Calculated properties

When the Ag-Sn compound AgSn2 (R-3m, no. 166) is calculated with GGA-PBEsol, the ρ × λ parallel to the c axis is 9.252 10⁻¹⁶ Ω m².
We ran EAM (force field) on the W-Cu compound W7Cu (C2/m, no. 12) and found that its frequency of the lowest Γ-point optical mode (negative values denote imaginary frequencies) is 113.3 cm^-1.
When InAl2P3 (I-4m2) (at 2 GPa) is calculated with GGA-PBEsol, the calculated energy band gap is 1.41 eV.
When Tl2HSBr (P21/m, no. 11) is calculated with DFT-LDA, the average volume per atom is 24.1 A^3/atom.